Computed values

With ωB97M-V/SMD//B3LYP-D4 with no outer waters, we obtain for [La(C$_2$O$_4$)(OH)(H$_2$O)$_5$] (solvent: water) (distorted dodecahedral, singlet, ligand bound by 2 carboxyl O; ligand, in any protonation state: oxalate) a net atomic charge of lanthanum from intrinsic atomic orbitals of 1.68 e, a Knizia IAO charge on the oxalate ligand of -1.58 e, a mean net charge per inner-sphere water molecule in the intrinsic atomic orbital basis of 0.10 e, an IAO charge on the hydroxide ligand of -0.61 e and an IAO charge on the most positive H of 0.425 e.